Simulation summary

Compound & Space group & Theory & ω_max(Γ) (HSE06, no LO-TO splitting) [cm⁻¹] & Largest imaginary phonon frequency (HSE06, given as negative, 0 if none) [cm⁻¹] & HSE06 frequency of the softest zone-centre optic mode (negative when imaginary) [cm⁻¹] & Lowest phonon frequency at cell-doubling wavevectors (HSE06, negative if imaginary) [cm⁻¹] & HSE06 maximum phonon frequency ω_max [cm⁻¹] \\
\hline
La₂W₂N₅H & Amm2 & harmonic phonons in HSE06 (as a correction to r²SCAN's) & 1395 & -71 & 85 & -71 & 1425 \\
NaLaMgWO6 & C2/m & harmonic phonons in HSE06 (as a correction to r²SCAN's) & 896 & -53 & -53 & -41 & 922 \\